Calculated properties

Bi3SeCl7 (P3m1) was studied in r2SCAN+rVV10, where its band centre from the valence band top (filled shells, Cl 3p) equals -2.04 eV.
Within r2SCAN+rVV10, Rb2PuS3 (C2/m) is found to have a band centre from the valence band top (filled shells, S 3p) of -1.57 eV.
TlKGeTe2S (C2/m, monoclinic) was studied in r2SCAN+rVV10, where its band centre from the valence band top (filled shells, Ge 4s) equals -9.57 eV, its electrons per atom (filled shells, Ge 4p) equals 2.3, its electrons per atom (filled shells, Te 5s) equals 1.8, its band centre from the valence band top (filled shells, Te 5s) equals -10.35 eV, its electrons per atom (filled shells, Te 5p) equals 4.5 and its band centre from the valence band top (filled shells, Te 5p) equals -1.65 eV.
Within r2SCAN+rVV10, Cs2GeS4 (C2/m, monoclinic) is found to have a band centre from the valence band top (filled shells, S 3p) of -2.09 eV.
VTl2RbSe4 (I-42m, tetragonal) was studied in r2SCAN+rVV10, where its band centre from the valence band top (filled shells, V 3d) equals -1.62 eV, its electrons per atom (filled shells, Se 4p) equals 4.5 and its band centre from the valence band top (filled shells, Se 4p) equals -1.57 eV.
Within r2SCAN+rVV10, In2Li2Te3S (C2, monoclinic) is found to have a band centre from the valence band top (filled shells, Te 5p) of -1.65 eV, an electrons per atom (filled shells, S 3p) of 4.9 and a band centre from the valence band top (filled shells, S 3p) of -2.51 eV.
Zn2TlRbCl6 (C2/c, monoclinic) was studied in r2SCAN+rVV10, where its band centre from the valence band top (filled shells, Zn 3d) equals -5.01 eV, its electrons per atom (filled shells, Cl 3p) equals 5.6 and its band centre from the valence band top (filled shells, Cl 3p) equals -1.45 eV.
Within r2SCAN meta-GGA, BiAgS2 (C2/c, monoclinic) is found to have a band centre from the valence band top (filled shells, S 3p) of -2.82 eV.